Y2ZrN3 in P-3m1 / PET-OMat-S (machine-learned potential) / lowest optical phonon frequency at Γ (imaginary shown as negative) 126.3 cm^-1
Fe3Ge2 in R-3m / DFT-PBEsol / lowest optical phonon frequency at Γ (imaginary shown as negative) 117.0 cm^-1
In1 S1 Se1 Zr1 in R3m / PET-OMat-S (machine-learned potential) / lowest optical phonon frequency at Γ (imaginary shown as negative) 14.43 cm^-1
Mo2 V5 in C2/m / DFT-PBEsol / lowest optical phonon frequency at Γ (imaginary shown as negative) 182.7 cm^-1
MoCo2 in P63/mmc / MACE-MPA-0 (machine-learned potential) / lowest optical phonon frequency at Γ (imaginary shown as negative) 68.91 cm^-1
Sc1 Sn1 Zn1 in Pnma / DFT-PBEsol / lowest optical phonon frequency at Γ (imaginary shown as negative) 49.98 cm^-1
Ba2 H2 Te1 in I4/mmm / DFT-PBEsol / lowest optical phonon frequency at Γ (imaginary shown as negative) 75.28 cm^-1
Hf1 Pd4 Zn5 in P4/mmm / PET-MAD-S 1.6 (machine-learned potential) / lowest optical phonon frequency at Γ (imaginary shown as negative) 55.25 cm^-1
B2 F2 O3 Sn1 in P31m / r²SCAN+rVV10 / lowest optical phonon frequency at Γ (imaginary shown as negative) 126.9 cm^-1
Bi1 In1 Mg1 Sn1 in P4mm / DFT-PBEsol / lowest optical phonon frequency at Γ (imaginary shown as negative) 27.09 cm^-1
Al1 Pd2 Sr1 in R3̄m / DFT-PBEsol / lowest optical phonon frequency at Γ (imaginary shown as negative) 83.55 cm^-1
La5 Mg6 Sr1 in Immm / DFT-PBEsol / lowest optical phonon frequency at Γ (imaginary shown as negative) 34.61 cm^-1
Nb1 O8 Ta1 Ti2 in Immm / SevenNet-0 (machine-learned potential) / lowest optical phonon frequency at Γ (imaginary shown as negative) 83.01 cm^-1
Ba1 Ni2 Si1 in Pmmn / MACE-MPA-0 (machine-learned potential) / lowest optical phonon frequency at Γ (imaginary shown as negative) 42.50 cm^-1
Ca1 I6 Th1 in C2/m / MACE-MPA-0+D3(BJ) (machine-learned potential) / lowest optical phonon frequency at Γ (imaginary shown as negative) 26.95 cm^-1
Pt4 Sc5 Sn1 in P4/mmm / PET-OMat-S (machine-learned potential) / lowest optical phonon frequency at Γ (imaginary shown as negative) 32.78 cm^-1
Ge3 La2 Mg6 in P6̄2m / PET-OMAD-S (machine-learned potential) / lowest optical phonon frequency at Γ (imaginary shown as negative) 73.62 cm^-1
WIr2Al8 in Immm / MACE-MPA-0 (machine-learned potential) / lowest optical phonon frequency at Γ (imaginary shown as negative) 99.44 cm^-1
Mg1 O6 Si2 Zn1 in C2/c / DFT-PBEsol / lowest optical phonon frequency at Γ (imaginary shown as negative) 106.3 cm^-1
Cr1 I1 Te2 in C2/m / MACE-MPA-0+D3(BJ) (machine-learned potential) (remark: doubtful: it relaxed to a cell whose proportions differ from the given one's by over 8%) / lowest optical phonon frequency at Γ (imaginary shown as negative) 45.83 cm^-1
AuAg2Sn4 in C2/m / SevenNet-0 (machine-learned potential) (remark: doubtful: it relaxed to a cell whose proportions differ from the given one's by over 8%) / lowest optical phonon frequency at Γ (imaginary shown as negative) 24.92 cm^-1
B1 Ga2 P3 in P3m1 / DFT-PBEsol / lowest optical phonon frequency at Γ (imaginary shown as negative) 74.39 cm^-1
CsYMnBr6 in P312 / DFT-PBEsol / lowest optical phonon frequency at Γ (imaginary shown as negative) 30.27 cm^-1
Ta2NbMo3 in P4/mmm / DFT-PBEsol / lowest optical phonon frequency at Γ (imaginary shown as negative) 73.74 cm^-1
Co1 Ru1 Sc6 in I4/mmm / MACE-MPA-0 (machine-learned potential) / lowest optical phonon frequency at Γ (imaginary shown as negative) 101.3 cm^-1
BaIrSbO6 in P312 / DFT-PBEsol / lowest optical phonon frequency at Γ (imaginary shown as negative) 87.18 cm^-1
Ni1 O6 Ru1 Sr1 in P312 / DFT-PBEsol / lowest optical phonon frequency at Γ (imaginary shown as negative) 119.0 cm^-1
Bi3 O6 Sc1 in P2₁/c / DFT-PBEsol / lowest optical phonon frequency at Γ (imaginary shown as negative) 37.52 cm^-1
Al1 Hf1 Nb1 O6 in P4₂nm / MACE-MPA-0 (machine-learned potential) / lowest optical phonon frequency at Γ (imaginary shown as negative) 55.11 cm^-1
Sc2TaNbGe2 in P-4m2 / MACE-MPA-0 (machine-learned potential) / lowest optical phonon frequency at Γ (imaginary shown as negative) 106.9 cm^-1
Ir3 Mg1 Zr2 in P4/mmm / PET-OMat-S (machine-learned potential) / lowest optical phonon frequency at Γ (imaginary shown as negative) 78.02 cm^-1
Ir1 Sr1 Ta1 in P4/nmm / DFT-PBEsol / lowest optical phonon frequency at Γ (imaginary shown as negative) 78.58 cm^-1